DFT results

At the DFT (r2SCAN) level, an In substitutional on Zn in BaSr4Zn [#123] (1 in 4) (remark: doubtful) shows a substitutional energy of -0.82 eV.
At the hybrid DFT (HSE06) level, a Br substitutional on S (site 1 of 5) in Cs2Ba3Cu2Sb2S10 [#2] (1 in 20) shows a cell length a of 7.514 Å, a lattice parameter b of 8.989 Å, a unit-cell edge length c of 9.522 Å, a mean distance between the dopant and its 3 nearest neighbours of 2.955 Å and a volume change per atom of 1.196 %.
According to DFT (r2SCAN), the (110) face of TiTaNb2N4 [#99] (4.3 Å film) has a γ_surf of 1.38 J/m².
At the hybrid DFT (HSE06) level, the (001) face of Mg4Pt2Ga3 [#12] (10.9 Å film) (remark: doubtful: it includes the strain energy of another functional's geometry) shows a γ_surf of 1.03 J/m².
According to rev-vdW-DF2, the (110) surface of Cs2S [Pnma] (13.5 Å film) has an EA of 1.56 eV.
At the r2SCAN+D3(BJ) level, a P substitutional on O (6-fold site) in hexagonal Y2O3 [#164] (1 in 18) shows a net spin magnetization integrated over the cell of 1 μ_B.
According to hybrid DFT (HSE06), an As substitutional on Si (12-fold site) in Ti10Si7 [#162] (1 in 14) has a substitutional energy of -0.72 eV.
According to hybrid DFT (HSE06), the (11-20) surface of Cs2Rb2HgBi2 [R-3m] (12.7 Å film) has a calculated band gap Eg of 0.78 eV.
According to DFT-LDA, a neutral Ga interstitial in InGa4PSb4 [R3m] (30-atom cell, from the pure elements) (remark: doubtful: it includes the strain energy of another functional's geometry) has an energy of formation of 1.27 eV.
According to optB88-vdW, Sb substituting for Sn in NbSnS2Se2 [P-3m1] (1 in 4) (remark: doubtful: it includes the strain energy of another functional's geometry) has a substitutional energy of 0.96 eV.
At the DFT (r2SCAN) level, a neutral C vacancy defect (site 1 of 2) in Ti6TaSiC4 [#187] (48-atom cell, from the pure elements) shows an energy of formation of 2.55 eV.
According to r2SCAN+rVV10, Cu substituting for Pd (site 1 of 2) in TiAl3-type Pd3In [I4/mmm] (1 in 24) has an electronic density of states near the Fermi level (within about 0.4 eV) of 0.414 states/eV per atom.
At the vdW-DF-cx level, the (010) face of Hf3NbCN2 [#44] (9.0 Å film) shows an electron work function of 2.94 eV.
At the DFT-LDA level, the (001) face of BaIrAs2 [#63] (9.0 Å film) shows an electron work function of 3.18 eV.
According to DFT (r2SCAN), the (10-10) face of La6RhSn2 [#189] (22.0 Å film) has an average nearest-neighbor distance of 3.147 Å, an extent of the slab's atomic coordinates along the surface normal of 21.02 Å and a shortest interatomic distance of 2.855 Å.
At the HSE06+D3(BJ) level, a sheet of SnPtS3Se [#8] (2 layers) (remark: doubtful) shows a valence band maximum below the vacuum level of 6.80 eV.
According to rev-vdW-DF2, Bi substituting for Sn (site 1 of 3) in Ir5Sn7 [I4mm] (1 in 21) (remark: doubtful: it includes the strain energy of another functional's geometry) has a substitutional energy of 0.51 eV.
According to HISS, the (010) face of Ga3AlSeTe5 [#8] (6.2 Å film) has a calculated direct band gap of 2.208 eV.
According to hybrid DFT (HSE06), a neutral Mg vacancy in MgCd2SeTe2 [C2] (24-atom cell) has a calculated widest gap in the density of states around EF of 1.250 eV and a calculated electronic gap between occupied and empty levels of 0.000 eV.
At the PET-OMat-S (machine-learned potential) level, Ga3Al2P2Sb3 [R3m] shows a c44 of 28.30 GPa, a VRH Poisson's ratio of 0.256, an empirically estimated Vickers hardness of 4.783 GPa, a longitudinal sound velocity vl (polycrystalline) of 4.698 km s⁻¹, a polycrystalline transverse sound velocity of 2.692 km s⁻¹ and a Debye temperature from elastic wave velocities of 299.7 K.
At the hybrid DFT (HSE06) level, a neutral C vacancy defect (site 3 of 3) in Ta5Ti3C8 [#12] (32-atom cell, from the pure elements) (remark: doubtful: it includes the strain energy of another functional's geometry) shows an energy of formation of 0.72 eV.
At the LDA+SOC level, AuAl [Pnma] shows an electronic density of states near the Fermi level (within about 0.2 eV) of 0.220 states/eV per atom.
According to PBEsol+DMFT, a neutral O interstitial in Ba3FeSn2O9 [#164] (30-atom cell) has a max. long-lived d moment (PM state) of 3.858 μ_B and a largest instantaneous d-shell magnetic moment of 3.978 μ_B.
According to hybrid DFT (HSE06), Ag2Cu2Al [#156] has a formation enthalpy of 0.01 eV per atom.
At the DFT (PBEsol) level, the (110) surface of Ti2Ni3Si4 [Cmce] (7.0 Å film) shows an electronic density of states near the Fermi level (within about 0.2 eV) of 0.547 states/eV per atom.
According to rMS-RPBEl, the (010) face of SrPt2SnAs [#11] (6.7 Å film) has an electron work function of 3.66 eV.
At the optB88-vdW level, the (100) face of Y4SiGeS2 [#119] (8.5 Å film) shows an electron work function of 3.82 eV.
At the r2SCAN+D3(BJ) level, GaS2 [P-1] shows an atomic volume of 22.3 Å³ per atom.
At the DFT (PBEsol) level, Y2Pt9Sb [#123] shows an electronic density of states near the Fermi level (within about 0.4 eV) of 0.499 states/eV per atom.
According to DFT (PBEsol), a Hf substitutional on vanadium in K2VFCl4 [#123] (1 in 4) (remark: doubtful: two programs disagree under PBEsol) has a substitutional energy of -3.02 eV.
At the DFT (PBEsol) level, the (10-11) face of Mo2Al [#164] (4.4 Å film) shows an electron work function of 3.95 eV.
At the DFT (PBEsol) level, BaNiSnGe2 [Fmm2] shows a calculated band gap Eg of 0.00 eV.